Simulation summary

- near-interface O interstitial in the m-ZrO2(001)/a-SiO2 stack, 2.4 Å into the monoclinic ZrO2 from interface 1, bonded to 1 O at charge +2, bonded to 1 Si + 1 Zr at charge -2: r2SCAN meta-GGA (remark: one site in one model; a metastable level in HSE06; includes a wider rearrangement of the stack; the defect moves or rebonds away from this site; not converged with the cell's size; its depth differs with its charge; the same calculation in HSE06 missed its lab check) transition level above valence band of monoclinic ZrO2 (+2/+1) 2.30 eV